First-principles data

When K3YU2O9 (P-3m1) is calculated with r2SCAN, the electrons per atom (filled shells, U 5f) is 2.5, the band centre from the valence band top (filled shells, U 5f) is -1.81 eV, the electrons per atom (filled shells, O 2p) is 4.7 and the band centre from the valence band top (filled shells, O 2p) is -1.79 eV.

When YHfNi10 (Pmmm) is calculated with r2SCAN, the electrons per atom (filled shells, Y 4d) is 2.3, the band centre from the Fermi level (filled shells, Y 4d) is -2.80 eV, the electrons per atom (filled shells, Hf 5d) is 3.0, the band centre from the Fermi level (filled shells, Hf 5d) is -3.01 eV, the electrons per atom (filled shells, Ni 3d) is 8.8 and the band centre from the Fermi level (filled shells, Ni 3d) is -2.10 eV.